{"compound": "GeSi2O6", "space_group": "C2/c", "method": "G0W0 with the Bethe-Salpeter equation (from r2SCAN)", "remark": "estimated for the indirect exciton, with the direct one at 7.47 eV", "calculated optical energy gap from BSE on top of G0W0 [eV]": 7.23}
{"compound": "Zn8Hg7CaS16", "space_group": "P1", "method": "r2SCANh", "calculated band gap including spin-orbit coupling [eV]": 1.62, "density [g/cc]": 5.66, "E_hull (compound itself excluded from the hull) [meV/atom]": 77}
{"compound": "Y12Ni6Tl", "space_group": "Im-3", "method": "r2SCAN", "density [g/cc]": 5.85, "E_hull (compound itself excluded from the hull) [meV/atom]": -8, "cohesive energy per atom [eV atom⁻¹]": 4.51, "electronic density of states at the Fermi level N(EF) [per eV per atom]": 0.86}
{"compound": "Rh2NdP", "space_group": "Cmcm", "method": "r2SCAN", "formation energy per atom [eV atom⁻¹]": -1.14}
{"compound": "GaPt2Ca2", "space_group": "C2/c", "method": "r2SCAN+rVV10", "density [g/cc]": 8.62, "E_hull (compound itself excluded from the hull) [meV/atom]": -57, "cohesive energy per atom [eV atom⁻¹]": 4.95, "electronic density of states at the Fermi level N(EF) [per eV per atom]": 0.29}
{"compound": "CuTmSe2", "space_group": "P3m1", "method": "r2SCAN+rVV10", "compression modulus [GPa]": 75}
{"compound": "GaNb5C2", "space_group": "Immm", "system": "(013)-oriented surface", "method": "r2SCAN", "remark": "perhaps lowered by a distortion", "surface energy per unit area [J/m²]": 2.11}
{"compound": "Sc3YO6", "space_group": "P21/m", "system": "(30-1)-oriented surface", "method": "r2SCAN", "ionization energy [eV]": 6.22}
{"compound": "InMg4", "space_group": "P21/m", "system": "(010)-oriented surface", "method": "RPBE", "RPBE ΔE_ads(*N) [eV]": -0.49}
{"compound": "Zn3RuEr2", "space_group": "R-3m", "method": "r2SCAN", "remark": "4f moments left out", "magnetic moment [μ_B/atom]": 0.00}
{"compound": "Sn3La10Sb3", "space_group": "P-62m", "method": "r2SCAN+rVV10", "magnetic moment [μ_B/atom]": 0.39}
{"compound": "Ca2PtIrO6", "space_group": "C2/m", "method": "r2SCAN", "maximum local magnetic moment [Bohr magnetons]": 0.44, "magnetization [T]": 0.00, "ferromagnetic stabilization energy relative to the lowest competing magnetic order [meV per magnetic atom]": -13}
{"compound": "MgSiO3 post-perovskite", "space_group": "Cmcm", "method": "py-sc-fermi, on r2SCAN's energies with HSE06's band edges", "remark": "or less", "log10 of the electron carrier density n (cm⁻³) at room temperature": 0.00}
{"compound": "InCd2NaTe4", "space_group": "I-42m", "method": "DD-r2SCANH with spin-orbit coupling", "calculated band gap [eV]": 1.89}
{"compound": "Ir3WTi4", "space_group": "Im-3m", "system": "(211)-oriented surface", "method": "r2SCAN", "surface energy per unit area [J/m²]": 2.61}
{"compound": "NbTiB3", "space_group": "Cmcm", "method": "r2SCAN", "compression modulus [GPa]": 267}